Computed values

Q: What does r2SCAN+rVV10 with HSE06 band edges give for the NaH(100) [Fm$\bar{3}$m]/Ca$_{3}$BiN(100) [Pm$\bar{3}$m] interface?
A: The ΔE$_{v}$ (NaH relative to Ca$_{3}$BiN) is -3.16 eV and the ΔE$_{c}$ (NaH relative to Ca$_{3}$BiN) is 1.02 eV.

Task: estimate the r2SCAN+rVV10 with HSE06 band edges result for the KCl(100) [Fm$\bar{3}$m]/SiC(110) [F$\bar{4}$3m] interface, coincidence cell 2.
Answer: ΔE$_{v}$ (KCl relative to SiC) -2.87 eV and ΔE$_{c}$ (KCl relative to SiC) 1.50 eV

Task: estimate the r2SCAN+rVV10 result for R-3m B6As(0001) on F-43m SiC(111)A, fit 3.
Answer: shortest interfacial contact distance 2.00 Å

Q: What does r2SCAN+rVV10 with HSE06 band edges give for P63/mmc MoSe2(0001) on Fd-3m C(111)?
A: The ΔE$_{v}$ (MoSe$_{2}$ relative to C) is 1.07 eV and the ΔE$_{c}$ (MoSe$_{2}$ relative to C) is -2.83 eV.

Q: What does HSE06 + SOC give for the In$_{x}$Ga$_{1-x}$N (x = 0.3125)/Al$_{x}$Ga$_{1-x}$N (x = 0.875) heterojunction, pseudomorphic on In$_{0.0625}$Ga$_{0.9375}$N(0001) (remark: this method failed a lab check: barrier for holes)?
A: The ΔE$_{v}$ (In$_{0.3125}$Ga$_{0.6875}$N relative to Al$_{0.875}$Ga$_{0.125}$N) is 0.773 eV.

Task: estimate the r2SCAN+rVV10 with HSE06 band edges result for a Ti$_{3}$AlC$_{2}$(0001) [P6$_{3}$/mmc]/AlN(0001)A [P6$_{3}$mc] stack (remark: this method failed a lab check: a barrier's change between two metals on one substrate).
Answer: Schottky barrier to the conduction band 2.90 eV and Schottky barrier to the valence band 2.74 eV

Task: estimate the r²SCAN result for CoFeMnPt in F$\bar{4}$3m.
Answer: formation enthalpy -0.33 eV atom⁻¹

Q: What does r²SCAN give for Hf$_{3}$MgN in Pm$\bar{3}$m?
A: The shear modulus μ is 67 GPa and the Young's modulus E is 174 GPa.

Q: What does r2SCAN+rVV10 give for a KTaO$_{3}$(110) [Pm$\bar{3}$m]/LaTaO$_{4}$(100) [P2$_{1}$/c] junction?
A: The separation work is 1.18 J/m², the shortest interfacial contact distance is 2.47 Å and the interfacial dipole energy is -1.08 eV.

Q: What does r²SCAN give for C$_{2}$NTa$_{6}$ in P$\bar{3}$1m?
A: The D$_{calc}$ is 15.26 g/cm³, the energy relative to competing phases is 12 meV per atom, the cohesive energy per atom is 8.33 eV atom⁻¹ and the total DOS at the Fermi energy is 0.28 per eV per atom.

Q: What does r²SCAN give for AlC$_{2}$Nb$_{2}$Zr in R$\bar{3}$m?
A: The compression modulus is 191 GPa.

Q: What does r2SCAN+rVV10 give for Fm-3m Cu(100) on Pm-3m LiTl(100)?
A: The separation work is 2.01 J/m², the shortest interfacial contact distance is 2.61 Å and the ΔΦ (Cu relative to LiTl) is 0.683 eV.

Q: What does r2SCAN+rVV10 give for Fd-3m ZnGa2O4(110) on F-43m GaAs(110)?
A: The separation work is 1.19 J/m², the shortest interfacial contact distance is 1.94 Å and the interfacial dipole energy is 0.139 eV.

Task: estimate the r2SCAN+rVV10 result for TiO2(B) in C2/m (partner: Cu(001)).
Answer: work of adhesion to Cu(001) (r2SCAN+rVV10) 0.72 J/m², r2SCAN+rVV10 wetting ratio with Cu(001) 0.18 and interfacial energy γ with the copper (001) surface calculated using r2SCAN+rVV10 2.11 J/m²

Q: What does r2SCAN+rVV10 give for a BaHCl(001) [P4/nmm]/SrZrN$_{2}$(10$\bar{1}$4) [R$\bar{3}$m] junction?
A: The separation work is 0.393 J/m², the shortest interfacial contact distance is 3.10 Å and the interfacial dipole energy is 0.270 eV.

Task: estimate the r2SCAN+rVV10 result for a Cr$_{2}$AlC(0001) [P6$_{3}$/mmc]/ZnS(111)B [F$\bar{4}$3m] junction, coincidence cell 2 (remark: this method failed a lab check: work of separation).
Answer: separation work 2.86 J/m²